r²SCAN predicts that W bulk self-diffusion (remark: this method missed its lab check) has an E_f(V_W) of 3.56 eV and a SIA formation energy of W of 11.03 eV.